Calculated properties

Task: estimate the r2SCAN+rVV10//rev-vdW-DF2 result for HfH(cyclo[CCHCHCHCH])Cp(NH) adsorbed on Hf/N-terminated HfN(100) (remark: the same calculation in rev-vdW-DF2 missed its lab check).
Answer: formation energy taking Hf(s), CH4(g), NH3(g) and H2(g) as the reference states 6.56 eV

Q: What does r2SCAN+rVV10 give for acetylacetone (enol) adsorbed on hydroxylated α-Al2O3(1-102), with 4.1 terminal OH and 4.1 bridging OH per nm² (coverage 0.82 per nm², intact) (remark: at best metastable, as a reacted form is lower in r2SCAN+rVV10)?
A: The shortest adsorbate–surface O–Al distance is 1.86 Å and the shortest hydrogen-to-acceptor distance, O-H···O, with the H from the adsorbate is 1.59 Å.

Task: estimate the LC-ωPBE-D3(BJ)/SMD//B3LYP-D4 result for the acetic acid-aided breaking of the Si-N bond in Si(NH2)3-N(SiH3)2, a cluster representing silicon nitride, by water in aqueous solution (3 further explicit waters, etchant at 1 mol/L, an alternative to the lowest path found, associative path) (remark: this method missed its lab check; ωB97M-V's Si-N barriers are far below those from measured etch rates).
Answer: activation free energy at 25 °C (largest rise from the reactants or any earlier minimum) 61.5 kJ mol⁻¹

Q: What does PBE0-D3(BJ)//ωB97X-D3(BJ) give for the gas-phase reaction (C5H5)Ta(CO)4 + HBr → TaBr(CO)4 + C5H6 (remark: the same calculation in ωB97M-V missed its lab check on activation energies)?
A: The enthalpic barrier at 298 K from infinitely separated reactants along the singlet reaction path is 128.1 kJ mol⁻¹.

Q: What does r2SCAN give for an O atom (neighbours Zn at 1.92 Å (which has 4 O), Zn at 2.00 Å (4 O), In at 2.09 Å (5 O), Zn at 2.50 Å (4 O); 3.13 Å from the defect) at interstitial H (charge -1; as H on metal; nearest metals Zn at 1.6 Å, Ga at 2.9 Å, In at 3.0 Å, Zn at 3.0 Å and In at 3.5 Å) in non-crystalline In–Ga–Zn oxide with [In]:[Ga]:[Zn] = 2:1:2 (remark: such values missed their lab check; a learned potential made the glass; usually not the lowest form at this charge; the sign means little, as η is near 1)?
A: The nuclear quadrupole coupling constant C_Q of ¹⁷O is -3.46 MHz and the asymmetry parameter of the nuclear quadrupole interaction is 0.91.

Task: estimate the r2SCAN with semicore states result for an O atom (bonded to 1 In and 2 Ga at 1.84 to 2.15 Å) (the higher in coupling of 2 such) in amorphous indium-gallium oxide (1:2 In:Ga) (defect-free, quenched sample 7) (remark: such values missed their lab check; a learned potential made the glass).
Answer: nuclear quadrupole coupling constant C_Q of ¹⁷O 6.01 MHz

Task: estimate the HISS result for an O vacancy with added S near the interface of SiO2 on the polar faces of 4H-SiC (0.7 Å into the amorphous SiO2 from interface 2, the C face, (000-1), of 4H-SiC against SiO2) (remark: one site in one model; shallow levels aren't counted).
Answer: favored charge state with the Fermi energy at the 4H-SiC VBM 1 e and stable charge state for EF at the 4H-SiC conduction band minimum 0.00 e

Q: What does one-shot HSE06 on r2SCAN+rVV10 orbitals and geometries give for an M-phase (P21/c) Hf0.5Zr0.5O2 (001) film with 6 layers of metal ions and vacuum on both sides (Hf and Zr in alternate planes, 2×1 cell, bare, doped with 1 Ce for Hf per 53 Å² cell, dopants in the outermost cation layer at the face with the lower vacuum level before doping) (remark: not checked against measurements; the k-mesh can miss a band edge)?
A: The IE on the side of the slab with the higher vacuum level before doping is 8.85 eV, the ionisation energy at the face with the lower vacuum level before doping is 7.74 eV, the EA on the side with the higher vacuum level before dopant incorporation is 4.34 eV, the electron affinity on the side that had the lower vacuum level in the undoped film is 3.23 eV and the theoretical E_gap (counting any surface states) is 4.51 eV.

Task: estimate the r2SCAN on PBEsol geometries result for randomly placed Ge atoms on Al sites in CuAl2 (space group I4/mcm) (6.2 per 100 lattice sites, or 9% of the Al sites).
Answer: DOS at EF 0.30 states/(eV atom)

Q: What does rev-vdW-DF2 give for the band of the bend of OH bonded to Si (mixed with the Si-O stretch of OH bonded to Si; motion of the slab's own bonds; the 3rd highest in wavenumber of 3 such; 2 modes per cell) at the reacting site before the step Zr-O-H* + HfCl4 → Zr-O-HfCl3* + HCl (earlier: ZrCl4 binds at O-H and loses Cl as HCl, then H2O replaces the grafted group's Cl with OH, releasing HCl (three times)) on hydroxylated α-cristobalite SiO2(101) (single silanols, 4.9 OH/nm²) (1.6 nm² cell) (remark: such values missed their lab check in r2SCAN+rVV10)?
A: The intensity-weighted mean harmonic frequency is 867 cm⁻¹.

Task: estimate the r2SCAN result for B diffusion along the coincidence interface of Rh(111) with Si-terminated 3C-SiC(111) (matched at 4:3 surface cells, rotated by 30°, SiC strained by 0.7% and 0.7%) (remark: this method missed its lab check; an idealized interface).
Answer: segregation energy referenced to the solute's lowest-energy site in bulk Rh (negative values favor segregation) -0.30 eV

Task: estimate the TASK result for a missing nitrogen atom with 2 added hydrogen atoms near the GaN(0001)/Al2O3 interface (0.9 Å into the GaN from interface 2, the N face, (000-1), of GaN against Al2O3) (remark: one site in one model; a metastable level in HSE06; the same calculation in HSE06 missed its lab check).
Answer: +3/+2 trap level above the GaN valence band edge 2.13 eV, +2/+1 trap level above the GaN valence band edge 1.31 eV and 0/-1 trap level above the GaN valence band edge 2.62 eV

Q: What does r2SCAN+rVV10 on rev-vdW-DF2 geometries give for an ordered monolayer of the phosphonic acid C8H19O3P (R-PO(OH)2 → RPO3H* + ½ H2, R = octyl) on theta-TaN(0001) terminated by Ta (3.36 molecules per nm², 1 per cell) (remark: not checked against measurements)?
A: The work function Φ of the uncoated substrate is 5.24 eV.

Q: What does DLPNO-CCSD(T)/CBS//B3LYP-D4 plus ωB97M-V/SMD solvation give for the aqueous oxidation of the Si-H bond of SiH(OH)2-H by HO2⁻ (3 further explicit waters, etchant at 1 mol/L, multistep oxidation) (remark: this method missed its lab check; the change with temperature is unreliable)?
A: The log10(k_Eyring/s⁻¹) per bond at 80 °C with 1 mol/L etchant is 5.1.

Task: estimate the r2SCAN result for a Li substitutional on In in bixbyite indium oxide (space group Ia-3, No. 206) (charge 0, C2 symmetry, local vibrational mode: the highest of 3, mainly a stretch of O-O).
Answer: kinetic energy distribution (KED) fraction for the O atom in the defect 0.50, fraction of the mode's kinetic energy on one O atom 1.51 Å from the defect O atom 0.50 and angle of the mode eigenvector to a ⟨110⟩ axis at the defect's oxygen atom 5 deg

Task: estimate the r2SCAN result for an O atom (bonded to 2 In and 2 Zn; 2.99 Å from the defect) at an O vacancy (charge 0; the missing O was bonded to 4 In; nearest metals In at 1.8 Å, In at 1.9 Å, In at 1.9 Å, In at 3.6 Å and In at 3.7 Å) in non-crystalline In–Ga–Zn oxide with [In]:[Ga]:[Zn] = 5:1:3 (remark: such values missed their lab check; a learned potential made the glass).
Answer: nuclear quadrupole coupling constant C_Q of ¹⁷O 2.33 MHz and asymmetry parameter of the nuclear quadrupole interaction 0.38

Q: What does HSE06 give for a defect pair of a native N interstitial and a P substitutional on N in gallium nitride (charge 0, spin 1/2, about Cs symmetry, nucleus: Ga with 3 N at 1.92 to 1.97 Å and 1 P at 2.18 Å, 2.18 Å from the atom with the most spin)?
A: The ⁶⁹Ga quadrupolar coupling constant CQ is 17.7 MHz, the nuclear quadrupole coupling asymmetry η is 0.18, the integrated spin magnetization in the atom's Voronoi volume is 0.013 electrons, the PAW-sphere s spin population of the atom is -0.004 electrons, the net p-electron spin within the atom's projector augmented-wave sphere is -0.010 electrons and the d-projected spin magnetization within the atom's PAW sphere is 0.009 electrons.

Task: estimate the HSE06 on r2SCAN geometries result for a Ga atom (bonded to 4 O; 3.80 Å from the defect) at an O vacancy holding one H (charge +1; as H on metal; the missing O was bonded to 1 In, 1 Ga and 1 Zn; nearest metals Ga at 1.9 Å, In at 2.1 Å, Zn at 2.2 Å, Ga at 3.5 Å and Zn at 3.6 Å) in non-crystalline In–Ga–Zn oxide with [In]:[Ga]:[Zn] = 1:4:1 (remark: such values missed their lab check; a learned potential made the glass).
Answer: ⁷¹Ga NMR quadrupolar coupling parameter C_Q 21.0 MHz

Task: estimate the r2SCAN result for a defect pair of a Si substitutional on Hf and a C substitutional on O in ferroelectric orthorhombic hafnium oxide (charge -2, at a 4-fold site of O, C1 symmetry).
Answer: interatomic distance d_Si–O from the defect Si, averaged over 2 adjacent O atoms 1.695 Å, d(C–Si) at the defect 1.847 Å and net spin magnetic moment 0 μ_B

Task: estimate the r2SCAN+rVV10//rev-vdW-DF2 result for adsorbed SiH3N(CH3)2 on Sc–Si-terminated ScSi(010) (lattice constants ordered c < a < b) (remark: the same calculation in rev-vdW-DF2 missed its lab check; some starts fell apart, so it may be short-lived).
Answer: E_ads (negative if bound) -1.85 eV and formation energy (gas-phase reference states: CH4, NH3, SiH4, H2) 0.00 eV

Task: estimate the harmonic transition-state theory on RPBE//rev-vdW-DF2 result for the reaction Al(iPr-amd)(CH3)2* → Al(iPr-amd)(CH3)* + CH3* on Al/Cu-terminated η2-CuAl(001) (axes b < c < a) (iPr-amd: N,N'-diisopropylacetamidinate).
Answer: log10 of the backward rate constant in site⁻¹ s⁻¹ at 300 °C and unit coverages 3.1 and common logarithm of the reaction probability per molecule striking the surface from the gas at 300 °C -19.1

Q: What does LAK ΔSCF on r2SCAN geometries give for the nearest metal to an H on metal at an O vacancy holding one H (charge +1) in amorphous Ga-Zn oxide (Ga:Zn = 5:1) (remark: not checked against measurements; a learned potential made the glass; without the cell's charged background, about 0.2 eV higher per unit of positive charge; some sites include a lasting rearrangement of the glass)?
A: The Ga 2p binding energy minus its mean value in the defect-free film (averaged over 24 Ga sites) is 0.06 eV, the Ga 2p XPS binding-energy shift from the element's average in the defect-free film (lowest of 24 sites occupied by Ga) is -0.69 eV and the Ga 2p binding energy minus its mean over Ga atoms in the defect-free film, highest of 24 sites where the atom in question is Ga is 0.64 eV.

Q: What does PBEsol give for fluorine grain-boundary diffusion along the CSL Σ5 (310)[001] symmetric tilt boundary in face-centred cubic iridium (remark: the same calculation in r2SCAN missed its lab check)?
A: The activation enthalpy of diffusion in the [001] direction, including any defect formation enthalpy is 2.31 eV, the activation enthalpy of diffusion in the [1-30] direction, including any defect formation enthalpy is 1.39 eV, the minimum activation energy over directions, referenced to bulk diffusion is -1.88 eV and the activation enthalpy of s·δ·Dgb relative to volume diffusion, lowest-energy direction is -3.56 eV.

Q: What does PBEsol give for a bismuth adatom on titanium (0001) (remark: the same calculation in r2SCAN+rVV10 missed its lab check on barriers; the saddle is unconfirmed; the program warned about an electronic state)?
A: The adatom migration barrier for hopping in the most favorable direction is 0.038 eV.

Task: estimate the r2SCAN result for a Zn atom (bonded to 4 O; 2.66 Å from the defect) at an O vacancy (charge +2; the missing O was bonded to 1 In, 1 Ga and 1 Zn; nearest metals In at 2.1 Å, Ga at 2.4 Å, Zn at 2.7 Å, Ga at 3.6 Å and Ga at 3.7 Å) in amorphous InGaZnO4 quenched at 3 K/ps (remark: such values missed their lab check; a learned potential made the glass; includes a lasting rearrangement of the glass).
Answer: ⁶⁷Zn NMR quadrupolar coupling parameter C_Q 36.8 MHz and asymmetry parameter of the nuclear quadrupole interaction 0.41

Task: estimate the transition-state theory on PBEsol with r2SCAN+rVV10's prefactor result for a single chromium adatom on 4H-SiC(0001) bearing one H on each top Si atom (remark: the same calculation in r2SCAN+rVV10 missed its lab check on barriers).
Answer: surface-diffusion hop rate per path, lowest-barrier direction, 25 °C 1.6e+10 s⁻¹ and surface-diffusion hop rate per path, lowest-barrier direction, 100 °C 3.9e+10 s⁻¹

Q: What does PBEsol on HSE06 geometries give for a defect pair of a Si substitutional on Ge and an Al substitutional on Ge in α-quartz germanium dioxide (space group P3121, No. 152) (charge 0, spin 1/2, about C1 symmetry, nucleus: Ge with 4 O at 1.73 to 1.75 Å, 3.72 Å from the atom with the most spin) (remark: HSE06, which gave the structure, may spread the hole too far; the isotropic part lacks core polarization)?
A: The a_iso(⁷³Ge) is 0.63 MHz and the anisotropic ⁷³Ge hyperfine coupling constant b (A∥ = a + 2b) is -0.05 MHz.

Q: What does B3LYP-D4/C-PCM give for the first intermediate in the aqueous cleavage of the Hf-N bond of Hf(NH2)3-NHHf(NH2)3 (a cluster model of a nitrogen-rich nitride of Hf) by F⁻ (3 further explicit waters, etchant at 1 mol/L, a path on which the metal first binds the new group; at this point: with the bond whole and a new group other than water on the metal)?
A: The Hf–N distance to the leaving group is 2.290 Å.

Task: estimate the r2SCAN result for an H atom (neighbours Ga at 1.59 Å (which has 3 O), Ga at 1.96 Å (4 O); nearest O at 2.20 and 2.61 Å) at an O vacancy holding one H (charge +1; as H on metal; the missing O was bonded to 3 Ga; nearest metals Ga at 1.8 Å, Ga at 1.9 Å, Ga at 2.2 Å, Ga at 3.6 Å and Ga at 3.8 Å) in amorphous indium-gallium oxide (1:5 In:Ga) (remark: such values missed their lab check, which had only other elements; a learned potential made the glass).
Answer: quadrupolar coupling C_Q(²H) 0.073 MHz and asymmetry parameter of the nuclear quadrupole interaction 0.33

Task: estimate the r2SCAN+rVV10 result for polar orthorhombic (Pca21) HfO2 with Gd on 6.25% of the cation sites and compensating vacancies on 1.56% of the O sites ((111) film at +2% biaxial strain, one quasi-random Hf30Gd2O63 cell, uniform polarization reversal through the tetragonal structure) (remark: not checked against measurements; the tetragonal structure is no minimum here, so the path may pass by others).
Answer: energy barrier for polarization reversal 55.4 meV per formula unit, reaction energy of polarization switching, E_final − E_initial, without dopant rearrangement 18.8 meV per formula unit, spontaneous polarisation along c, taken as half the switched charge 43.8 μC cm⁻² and OOP spontaneous polarization 24.9 μC cm⁻²

Task: estimate the DD-r2SCAN result for C on Si's site next to Hf on Si's site in β-Si3N4 (space group P63/m) (in its lowest form at each charge) (remark: the supercell may bias an open shell's anisotropy; not checked against measurements).
Answer: strain derivative of the defect formation energy, dE_f/dε, for biaxial tension in the (001) plane, q = +1, EF at the VBM -267 meV/%, rate of change of the formation energy with uniaxial-stress tensile strain along [100], q = +1, Fermi energy at the valence band edge, lowest value over orientations -220 meV/% and formation energy change per unit tensile strain under [100] uniaxial stress, highest value over orientations, q = +1, EF at the valence band maximum 90 meV/%

Q: What does r2SCAN + SOC give for Ni3Sn4 (space group C2/m) (remark: not checked against measurements)?
A: The spin-summed Fermi surface area is 21.4 Å⁻², the average carrier speed at the Fermi level is 6.83 ×10⁵ m/s and the DOS at EF is 0.382 states/(eV atom).